Simulation summary

DFT (PBEsol) run on TaMo3 (P2/m, monoclinic) finished: volume = 15.8 Å³/atom